Computed values

When Pca21-phase ZrO2 doped with 6.25% Y and 3.12% Si (cation-site basis) and containing 1.56% compensating O vacancies (O-site basis) (no applied stress, random alloy modelled by one Zr29Y2SiO63 SQS, single-domain, axis convention: 1 the longest axis, 3 parallel to P on the fluorite-referenced branch) is calculated with LDA (remark: not checked against measurements), the piezoelectric constant d31 is 2.3 pm/V, the piezoelectric constant d32 is -3.3 pm/V, the piezoelectric constant d15 is 3.6 pm/V and the piezoelectric constant d24 is 13.8 pm/V.
When an N atom (in C8H25N4Zr; bonded to 2 C and Zr, and to Hf of the surface) of reacted Zr(NMe2)4 (turned into C8H25N4Zr (with H from the slab, on Hf and O)) on amorphous HfO2 surface at a coverage of 6.7 OH per nm² (coverage 0.84 × 10¹⁴ cm⁻²) is calculated with PBEsol ΔSCF on r2SCAN+rVV10 geometries (remark: its lab check passed, but had no case like this; one small patch, and a learned potential made the glass; other products may be lower), the core-level N 1s binding energy (from the vacuum level of the adsorbate-free surface, calibrated to one measured line) is 402.55 eV.
We ran r2SCAN + dilute-defect thermodynamics on interstitial Al in Pd2Al3 (space group P-3m1) (in an open site, not as a dumbbell, lowest such form found) (remark: not checked against measurements) and found that its effective (Arrhenius) formation energy at 300 °C (stoichiometric crystal) is 0.62 eV, its effective (Arrhenius) formation energy at 300 °C (0.2 at.% excess Al) is 0.39 eV and its effective (Arrhenius) formation energy at 300 °C (0.2 at.% excess Pd) is 1.02 eV.
When a Cl atom (in ClMoO2; bonded to Mo; accepting an H bond from O) of the adsorbed product of the step O-H* + MoO2Cl2 → O-MoO2Cl* + HCl on OH-terminated GaN(0001) with H2O replacing OH on one in four of the top Ga atoms (coverage 0.95 × 10¹⁴ cm⁻²) is calculated with r2SCAN on r2SCAN+rVV10 geometries (remark: the slab has an unscreened polarization field; the surface is metastable, as it has a lower form; the product may have lower forms), the Bader charge of Cl (ground state) is -0.60 e, the Bader charge of Cl (with the core hole, counting its charge) is 0.08 e and the adsorbate's gain of Bader electrons with the core hole (which overstates the charge transfer) is 0.24.
When an O atom (bonded to 1 In, 2 Ga and 1 Zn; to 1 In, 1 Ga and 1 Zn without the defect; 2.70 Å from the defect) at interstitial H (charge -1; as H on metal; nearest metals Zn at 1.7 Å, Zn at 1.7 Å, In at 3.0 Å, In at 3.2 Å and Ga at 3.3 Å) in amorphous mixed oxide of indium, gallium and zinc in the atomic proportions 3:1:2 is calculated with HSE06 on r2SCAN geometries (remark: such values missed their lab check; a learned potential made the glass; the structure isn't a minimum in HSE06; usually not the lowest form at this charge; includes a lasting rearrangement of the glass), the quadrupole coupling C_Q of ¹⁷O is -4.51 MHz.
When the aqueous cleavage of the Si-O bond of Si(OH)2-O in the ring Si(OH)2O(SiH2O) (a cluster model of strained SiO2) by acid hydrolysis with H3O⁺ (associative attack at 1 molar etchant, with 3 more water molecules included explicitly) is calculated with LC-ωPBE-D3(BJ)/SMD//B3LYP-D4 (remark: this method missed its lab check; probably too high, as the hydronium must stay beside the bond), the Gibbs energy of the reactant complex relative to the separated reactants (25 °C) is 32.9 kJ/mol, the Gibbs energy of the first transition state relative to the separated reactants (Si-O forms, 25 °C) is 52.3 kJ/mol, the Gibbs energy of the first intermediate relative to the separated reactants (adduct, 25 °C) is 42.4 kJ/mol, the Gibbs energy of the second transition state relative to the separated reactants (H transfer, 25 °C) is 40.6 kJ/mol, the Gibbs energy of the second intermediate relative to the separated reactants (adduct, 25 °C) is 38.2 kJ/mol and the Gibbs energy of the third transition state relative to the separated reactants (Si-O breaks and 3 H transfers, 25 °C) is 48.3 kJ/mol.
We ran binary-encounter-Bethe (BEB) theory on Hartree-Fock orbitals with an ωB97M-V threshold on gaseous LuI (name: lutetium monoiodide) (remark: not checked against measurements; Hartree-Fock's electronic state may differ from DFT's) and found that its peak total electron-impact ionization cross section is 10.7 Å² and its electron energy at the peak of the ionization cross section is 51 eV.
When the gas-phase ligand-exchange reaction CuCl + SiH2I2 → CuI + SiH2ClI is calculated with r2SCAN-D4//ωB97X-D3(BJ) (remark: not checked against measurements; the saddle lies below the separated products), the activation enthalpy at 298 K (from separated reactants, singlet path) is -90.3 kJ/mol.
We ran ωB97X-D3(BJ) on gaseous SnCl3(OAc) (name: (acetato)trichlorotin) and found that its zero-point energy is 1.521 eV.
We ran PBE0-D3(BJ)//ωB97X-D3(BJ) on the gas-phase dissociative electron attachment e⁻ + BCl2(StBu) → BCl2 + StBu⁻ (remark: not checked against measurements) and found that its thermochemical threshold energy at 0 K is 2.41 eV.
When an O atom (bonded to 2 Si at 1.63 to 1.67 Å with an angle of 117°; 3.1 Å from the defect's centre; 0.4 Å into the amorphous SiO2 from the interface) at a Ge dangling bond (backed by two Si and one Ge) (charge +1; 1.7 Å into the Si0.5Ge0.5 from the interface) in a stack of SiO2 on unstrained Si0.5Ge0.5(001) is calculated with HSE06 ΔSCF (remark: atoms' shifts narrowly missed their lab check; one small model of the interface; the alloy is an ordered stand-in), the core-level O 1s binding-energy shift (relative to the same atom without the defect) is 0.48 eV.
We ran HSE06-D3(BJ)//r2SCAN+rVV10 on the reaction Ga(C2H5)3(g) → Ga(C2H5)2* + C2H5* (dissociative adsorption; Ga(C2H5)2 goes to the N rest atom and C2H5 to the Al adatom) at an adatom and the nearest rest atom (bare Al and bare N) on clean AlN(000-1)-2×2 with Al adatoms (1.00 nm² cell) (remark: r2SCAN+rVV10 missed its lab check on barriers) and found that its activation barrier (from the adsorbed state) is 0.05 eV, its transition-state energy (relative to the separated reactants) is -3.33 eV and its reverse barrier is 1.03 eV.
We ran HSE06 on wurtzite AlN alloyed with La at 8.33% of cation sites, with La filling contiguous (0001) planes in turn (single-domain configuration, supercell of Al44La4N48, σ_ij = 0 for all components) (remark: not checked against measurements) and found that its piezoelectric constant e33 is 1.58 C/m², its piezoelectric constant e31 is -0.54 C/m², its piezoelectric constant e15 is -0.48 C/m² and its piezoelectric constant e31,f of a clamped film is -1.07 C/m².
We ran r2SCAN-D4/SMD//B3LYP-D4 with no outer waters on [Ti(OH)4(H2O)2](aq) (distorted O_h, singlet) → [Ti(OH)4(H2O)](aq) (TBP, singlet) (balanced with H2O(l)) (remark: not checked against measurements) and found that its standard Gibbs energy change at 25 °C is -11.7 kJ/mol.
When a-In2O3:O_i (at a site where it rests at charge 0 as a peroxide ion, with O bonded to In at 2.24 Å, In at 2.37 Å, In at 2.47 Å, and O bonded to In at 2.28 Å, In at 2.29 Å, In at 2.31 Å, Fermi level at the conduction band minimum, against ½O2) is calculated with HSE06 (remark: a learned potential made the glass; not checked against measurements, and a related check on crystals missed; a single hole may be bound too weakly; one site in one model), the formation energy (charge -1) is 0.52 eV.
We ran RPBE//rev-vdW-DF2 on CH3NCH2 adsorbed on Ir(111) (remark: the same calculation in rev-vdW-DF2 missed its lab check on binding energies) and found that its harmonic free energy of adsorption at 10 Pa (200 °C) is 0.57 eV, its harmonic free energy of adsorption at 10 Pa (300 °C) is 0.86 eV and its harmonic free energy of adsorption at 10 Pa (400 °C) is 1.14 eV.
When the point defect Li_Cd in wurtzite CdSe is calculated with HSE06 (remark: spin-orbit coupling matters here, and is left out; not checked against measurements), the transition level above valence band (+1/-1) is 0.14 eV and the transition level below conduction band (+1/-1) is 1.44 eV.
When interstitial O in amorphous In-Ga-Zn oxide (In:Ga:Zn = 3:1:1) (at a site where it rests at charge 0 as a peroxide ion, with O bonded to In at 2.11 Å, In at 2.11 Å, and O bonded to Zn at 2.06 Å, In at 2.15 Å) is calculated with HISS (remark: a learned potential made the glass; not checked against measurements, and a related check on crystals missed; a single hole may be bound too weakly; one site in one model; a lower form of another sort isn't counted), the effective correlation energy U is -2.05 eV.
We ran r2SCAN+rVV10 on AlMe3 adsorbed on bare monoclinic WO3(001) (coverage 0.92 per nm², intact) (remark: the gap nearly closes, so it's sensitive to the cell and method; at best metastable, as a reacted form is lower in r2SCAN+rVV10) and found that its deformation energy of the surface is 0.25 eV, its deformation energy of the adsorbate is 0.29 eV, its interaction energy of the deformed adsorbate and surface is -1.82 eV and its nonlocal dispersion term of the adsorption energy is -0.41 eV.
We ran transition-state theory on HSE06-D3(BJ)//r2SCAN+rVV10 on the reaction N-H* + Mo(NMe2)4 → N-Mo(NMe2)3* + HNMe2 (Mo(NMe2)4 = tetrakis(dimethylamido)molybdenum) on β-Si3N4(0001) with 6.0 OH/nm² and 6.0 NH/nm² (1.50 nm² slab cell, gas phase at 10 Pa) (remark: r2SCAN+rVV10 missed its lab check on sticking probabilities; a higher saddle may lie on the way; an unconfirmed saddle; its electronic state is in doubt; the slab has a lower form; with estimated vibrations) and found that its log10 of the rate constant of the reaction from the adsorbed state in s⁻¹ (250 °C) is -2.8.
When an H atom (of a hydroxyl; nearest O at 0.986 and 1.85 Å; its O has Zn at 2.04 Å (which has 4 O), In at 2.19 Å (6 O), In at 2.33 Å (5 O)) at interstitial H (charge -1; as a hydroxyl; nearest metals Zn at 2.5 Å, In at 2.7 Å, Ga at 2.8 Å, In at 2.8 Å and In at 3.0 Å) in amorphous mixed oxide of indium, gallium and zinc in the atomic proportions 1:3:2 is calculated with r²SCAN (remark: such values missed their lab check, which had only other elements; a learned potential made the glass; metals trap two of the electrons, and in HSE06 such forms are almost never as stable as charge +1; includes a lasting rearrangement of the glass), the quadrupole coupling C_Q of ²H is 0.230 MHz and the field-gradient asymmetry η is 0.03.
When the Hf(C3H2O4)(OH)4²⁻ ion in water solution (octahedral, singlet, ligand bound by 2 carboxyl O; ligand, in any protonation state: malonate) is calculated with ωB97M-V/SMD//B3LYP-D4 with 12 explicit outer waters, the total intrinsic atomic orbital charge on the outer waters is -0.66 e.
We ran LAK on r2SCAN geometries on a Zn atom (bonded to 5 O; 3.64 Å from the defect) at interstitial H (charge -1; as a hydroxyl; nearest metals Zn at 2.4 Å, Zn at 2.5 Å, Ga at 2.5 Å, Ga at 2.5 Å and In at 2.8 Å) in amorphous InGaZnO4 (remark: such values missed their lab check; a learned potential made the glass; metals trap two of the electrons, and in HSE06 such forms are almost never as stable as charge +1) and found that its quadrupole coupling C_Q of ⁶⁷Zn is 31.8 MHz.
When a vacuum-separated Hf0.5Zr0.5O2 (010) slab containing 6 cation planes and constructed from the non-centrosymmetric orthorhombic structure (space group Pca2_1) (polar along c, Hf and Zr ordered in alternate layers, after adsorption of 1 HF on each face of the 27 Å² cell) is calculated with r2SCAN+rVV10 (remark: not checked against measurements), the mean bond length of OH bound to 2 cations (at the surface) is 2.10 Å and the mean Bader charge of OH bound to 2 cations (at the surface) is -0.64 e.